rev-vdW-DF2//r2SCAN+rVV10 predicts that the reaction C7H5O2* → C7H5O* + O* at a full inhibitor layer of benzoic acid (bound by PhCOOH → C7H5O2* + ½ H2; 5.4 per nm²) on clean Cu(111) (1.48 nm² cell) (remark: r2SCAN+rVV10 missed its lab check on layers' densities and losses; other bonds change too) has an activation energy barrier of 2.35 eV.
transition-state theory on optB88-vdW//r2SCAN+rVV10 predicts that the reaction [C8H18O3P]* + MoCl5 → Cl* + [C8H18O3P]MoCl4* at a full inhibitor layer of octylphosphonic acid (bound by OctPO3H2 → PC8H18O3* + ½ H2; 5.4 per nm²), less one molecule per cell, on bare W(110) (1.48 nm² cell, gas at 10 Pa) (remark: not checked against measurements; from a constrained structure, not a true saddle; the reference layer relaxed to a lower form; with estimated vibrations) has a log10 of the rate constant of the reverse reaction in s⁻¹ at 400 °C of 9.5.
transition-state theory on r2SCAN+rVV10 gives the reaction O-[C3H9Si]* + Ni(dmap)2 → O-Ni(dmap)* + [C3H9Si]dmap (Ni(dmap)2 = bis(1-dimethylamino-2-propoxo)nickel) at a full inhibitor layer of (dimethylamino)trimethylsilane (bound by SiMe3(NMe2) + H* → SiC3H9* + C2H7N; 2.8 per nm²) on a-SiO2 with an OH site density of 4.1 sites/nm² (1.45 nm² cell, gas at 10 Pa) (remark: not checked against measurements; a higher saddle may lie on the way; one patch of a glass that a learned potential made; the slab has a lower form; with estimated vibrations) a log10 of the rate constant of the reverse reaction in s⁻¹ at 250 °C of 6.2 and a base-10 logarithm of the reactive sticking coefficient, 250 °C of -29.8.
transition-state theory on optB88-vdW//r2SCAN+rVV10 gives the reaction [C4H7O2]* + Mo(CO)6 → [C4H7O2]Mo(CO)5* + CO at a full inhibitor layer of butanoic acid (bound by nPrCOOH → C4H7O2* + ½ H2; 5.6 per nm²) on bare TiN(100) (1.78 nm² cell, gas at 10 Pa) (remark: not checked against measurements; from a constrained structure, not a true saddle; with estimated vibrations) a log10 of the rate constant from the adsorbed state in s⁻¹ at 250 °C of -49.6.
r2SCAN+rVV10 predicts that HfCl4 adsorbed on a full inhibitor layer of aniline (bound by aniline → C6H6N* + ½ H2; 3.9 per nm²) on 0.50 ML O/Mo(110) in the (2×1) phase (3-fold hollow sites) (1.82 nm² cell) has a shortest Hf–C distance between the molecule and an inhibitor (Hf in the molecule, C in the inhibitor) of 2.79 angstrom, a precursor Hf height above the top non-hydrogen atom of the undisturbed layer of 1.7 angstrom and a net Bader charge on the adsorbed molecule of -0.07 e.
r2SCAN+rVV10 predicts that the reaction Ru(tmm)(CO)3 → C7H5O3Ru* + H* (by C-H scission; Ru(tmm)(CO)3 = tricarbonyl(trimethylenemethane)ruthenium) at a full inhibitor layer of CF3C2H4SH (bound by CF3C2H4SH → C3H4SF3* + ½ H2; 5.7 per nm²), less one molecule per cell, on clean Ru(0001) (1.57 nm² cell) (remark: the inhibitors move aside, over an unknown barrier; the reference layer relaxed to a lower form) has a net Bader charge of the reacting Ru atom at the TS of 0.16 e, a net Bader charge of the reacting C atom at the TS of -0.28 e and a net Bader charge of the reacting H atom at the TS of -0.06 e.
r2SCAN+rVV10 gives H2O adsorbed on a full inhibitor layer of benzotriazole (bound by benzotriazole + OH* → C6H4N3* + H2O; 4.2 per nm²) on amorphous HfO2 with 6.7 OH per nm² (1.19 nm² cell) (remark: this method missed its lab check on layers' densities and losses; one patch of a glass that a learned potential made) an adsorption energy for molecular (undissociated) adsorption, negative if favorable of -1.08 eV.
transition-state theory on rev-vdW-DF2//r2SCAN+rVV10 predicts that the reaction CoCp(CO)2 → Co(CO)2* + C5H5* (CoCp(CO)2 = dicarbonyl(cyclopentadienyl)cobalt) at a full inhibitor layer of acetylacetone (enol) (bound by Hacac → C5H7O2* + ½ H2; 2.7 per nm²), less one molecule per cell, on clean Co(0001) (1.47 nm² cell, gas at 10 Pa) (remark: not checked against measurements; from a constrained structure, not a true saddle; other bonds change too; with estimated vibrations) has a log10 of the rate constant from the adsorbed state in s⁻¹ at 250 °C of 2.5.
HSE06-D3(BJ)//r2SCAN+rVV10 predicts that the reaction [C2H5O]* + MoCl5 → Cl* + [C2H5O]MoCl4 at a full inhibitor layer of ethanol (bound by EtOH + OH* → C2H5O* + H2O; 4.5 per nm²) on hydroxylated monoclinic ZrO2(-111), with 4.5 bridging OH per nm² (1.33 nm² cell) (remark: not checked against measurements; from a constrained structure, not a true saddle; the top may be a constrained point on the way into the layer) has a transition-state energy referenced to the reactants at infinite separation of -0.67 eV.
ωB97M-V//r2SCAN+rVV10 predicts that the reaction N-H* + Ru(dmbd)(CO)3 → N-Ru(CO)3(dmbd·H)* (Ru(dmbd)(CO)3 = tricarbonyl(2,3-dimethylbutadiene)ruthenium) on amorphous Si3N4 with 4.3 F and 4.3 NH per nm² (1.16 nm² cell) (remark: not checked against measurements; its edge-sharing tetrahedra may be unusually reactive; one patch of a glass that a learned potential made; the slab has a lower form) has a reaction energy with the products still adsorbed, referenced to the separated reactants of -0.24 eV.
transition-state theory on r2SCAN+rVV10 predicts that Mo(CO)6 adsorbed on a full inhibitor layer of octylphosphonic acid (bound by OctPO3H2 → OctPO3H2*; 4.5 per nm²) on a-Al2O3 with an OH site density of 7.2 sites/nm² (1.11 nm² cell, gas at 10 Pa) (remark: not checked against measurements; one patch of a glass that a learned potential made; the reference layer relaxed to a lower form; the slab has a lower form; with estimated vibrations) has a log₁₀ of the equilibrium fractional surface coverage of the undissociated molecule at 250 °C, reactions excluded of -8.3.
transition-state theory on rev-vdW-DF2//r2SCAN+rVV10 predicts that the reaction N-H* + Hf(MeCp)2Me(OMe) → N-Hf(MeCp)2Me* + MeOH (Hf(MeCp)2Me(OMe) = methoxo(methyl)bis(methylcyclopentadienyl)hafnium) on a-Si2N2O with NH2, OH and NH surface densities of 1.7, 3.4 and 3.4 nm⁻² (1.18 nm² cell, gas at 10 Pa) (remark: this method missed its lab check on sticking probabilities; its edge-sharing tetrahedra may be unusually reactive; one patch of a glass that a learned potential made; the slab has a lower form; with estimated vibrations) has a log10 of the rate constant from the adsorbed state in s⁻¹ at 250 °C of -0.8.
transition-state theory on optB88-vdW//r2SCAN+rVV10 (no better than guessing on published processes) predicts that the initial uptake of tricarbonyl(trimethylenemethane)ruthenium with no inhibitor on clean Ta(110) compared with amorphous SiO2 with an OH density of 4.1 nm⁻² (precursor at 10 Pa) (remark: r2SCAN+rVV10 missed its lab check on sticking probabilities; first steps on ideal surfaces, not a film's selectivity; one patch of a glass that a learned potential made; the limits are for a further step that takes 1 s or no time; the reference surface relaxed to a lower form; the slab has a lower form; this approach missed its lab check on selectivity; uptake on Ta(110) may be too high) has a lower limit of log10 of the uptake-rate ratio Ta(110)/SiO2 at 250 °C of 4.7, a lower limit of log10 of the uptake-rate ratio Ta(110)/SiO2 at 350 °C of 4.8, an upper limit of log10 of the uptake rate on Ta(110) over that on SiO2 at 250 °C of 6.9 and an upper limit of log10 of the uptake rate on Ta(110) over that on SiO2 at 350 °C of 8.7.
transition-state theory on rev-vdW-DF2//r2SCAN+rVV10 gives bis(ethylcyclopentadienyl)ruthenium adsorbed on a full inhibitor layer of (dimethylamino)trimethylsilane (bound by SiMe3(NMe2) + H* → SiC3H9* + C2H7N; 2.8 per nm²) on OH-terminated wz-CoO(0001), 5.7 bridge-bonded OH per nm², a model for cobalt's native oxide (1.40 nm² cell, gas at 10 Pa) (remark: not checked against measurements; this method nearly closes the oxide's gap; with estimated vibrations) a log₁₀ of the equilibrium fractional surface coverage of the undissociated molecule at 250 °C, reactions excluded of -9.9.
transition-state theory on optB88-vdW//r2SCAN+rVV10 predicts that the reaction O-[C3H9Si]* + HfCl4 → O-HfCl3* + [C3H9Si]Cl at a full inhibitor layer of (dimethylamino)trimethylsilane (bound by SiMe3(NMe2) + H* → SiC3H9* + C2H7N; 2.3 per nm²), less one molecule per cell, on hydroxylated rutile SnO2(110) carrying 4.7 terminal OH per nm² and 4.7 bridging OH per nm² (1.29 nm² cell, gas at 10 Pa) (remark: not checked against measurements; from a constrained structure, not a true saddle; sensitive to the slab's thickness; with estimated vibrations) has a log10 of the net rate per site in s⁻¹ at 150 °C, for this reaction in the absence of competing ones of -18.0, a log10 of the net rate per site in s⁻¹ at 250 °C, for this reaction in the absence of competing ones of -12.1 and a log10 of the net rate per site in s⁻¹ at 350 °C, for this reaction in the absence of competing ones of -8.3.
transition-state theory on HSE06-D3(BJ)//r2SCAN+rVV10 (no better than guessing on published processes) predicts that the initial uptake of bis(acetylacetonato)dicarbonylruthenium with no inhibitor on wurtzite CoO(0001) with 5.7 bridging OH per nm², modelling native cobalt oxide, versus amorphous SiO2 with 4.1 OH per nm² (precursor at 10 Pa) (remark: r2SCAN+rVV10 missed its lab check on sticking probabilities; first steps on ideal surfaces, not a film's selectivity; one patch of a glass that a learned potential made; the limits are for a further step that takes 1 s or no time; the slab has a lower form; this approach missed its lab check on selectivity; uptake on SiO2 is rough; uptake on oxidised Co may be too low) has a lower-bound estimate of the decadic logarithm of the uptake-rate ratio of oxidised Co to SiO2 at 150 °C of -4.2 and an upper bound of the log10 uptake-rate ratio of oxidised Co to SiO2 at 150 °C of 2.7.
transition-state theory on optB88-vdW//r2SCAN+rVV10 predicts that bis(ethylcyclopentadienyl)ruthenium adsorbed on a full inhibitor layer of 3-hexyne (bound by hexyne + H* → C6H11*; 2.7 per nm²), less one molecule per cell, on amorphous MoO3 with an OH density of 4.1 nm⁻², as a model of native Mo oxide (1.46 nm² cell) (remark: not checked against measurements; one patch of a glass that a learned potential made; with estimated vibrations) has an activation energy of non-dissociative desorption at 250 °C (Arrhenius) of 0.98 eV, a log10 of the molecular desorption rate constant in s⁻¹ at 150 °C of 6.5, a log10 of the molecular desorption rate constant in s⁻¹ at 250 °C of 8.8 and a log10 of the molecular desorption rate constant in s⁻¹ at 350 °C of 10.3.
transition-state theory on HSE06-D3(BJ)//r2SCAN+rVV10 gives the reaction Ru(PhEt)(Et-chd) → Ru(PhEt)* + Et-chd (Ru(PhEt)(Et-chd) = (1-ethyl-1,4-cyclohexadiene)(ethylbenzene)ruthenium) on Si(100)-2×1:Cl, with a single Cl on every dimer atom (1.18 nm² cell, gas at 10 Pa) (remark: not checked against measurements) an Arrhenius-form activation energy for release of the gaseous product from the surface at 250 °C of 0.47 eV and a log10 of the desorption rate constant of the gaseous product in s⁻¹ at 250 °C of 12.0.
transition-state theory on r2SCAN+rVV10 predicts that the reaction MoOF3* + H2 → MoHF3(OH)* on disordered RuO2 layer on Ru(0001), with 3.8 OH per nm² (a model of ruthenium's native oxide), carrying the product of O-H* + MoOF4 → O-MoOF3* + HF (1.57 nm² cell, gas at 10 Pa) (remark: not checked against measurements; one patch of a glass that a learned potential made; with estimated vibrations) has a log10 of the forward prefactor in s⁻¹ at 250 °C, with the adsorbed state as the initial state of 10.0 and a log10 of the rate constant from the adsorbed state in s⁻¹ at 250 °C of -8.2.
r2SCAN+rVV10 predicts that H2 adsorbed on a full inhibitor layer of pyridine (bound by pyridine → C5H4N* + ½ H2; 5.2 per nm²) on bare cubic TaN(100), distorted (1.54 nm² cell) (remark: this method missed its lab check on layers' densities and losses; its electronic state is in doubt; the ideal slab's distortion is peculiar to this cell) has an adsorption energy for molecular (undissociated) adsorption, negative if favorable of -0.04 eV.
transition-state theory on HSE06-D3(BJ)//r2SCAN+rVV10 predicts that the reaction O-H* + Ru(PhEt)(Et-chd) → O-Ru(PhEt)(Et-chd·H)* (Ru(PhEt)(Et-chd) = (1-ethyl-1,4-cyclohexadiene)(ethylbenzene)ruthenium) on a-InGaZnO4 with an OH site density of 6.9 sites/nm² (1.16 nm² cell, gas at 10 Pa) (remark: r2SCAN+rVV10 missed its lab check on sticking probabilities; a lower path may exist; crowded by its periodic images; one patch of a glass that a learned potential made; the product can fall back, so it assumes a further step that takes 1 s; the slab has a lower form) has a log10 of the net rate per site in s⁻¹ at 150 °C, for this reaction in the absence of competing ones of -7.6, a log10 of the net rate per site in s⁻¹ at 250 °C, for this reaction in the absence of competing ones of -8.9, a log10 of the net rate per site in s⁻¹ at 350 °C, for this reaction in the absence of competing ones of -10.1 and a log10 of the net rate per site in s⁻¹ at 450 °C, for this reaction in the absence of competing ones of -10.9.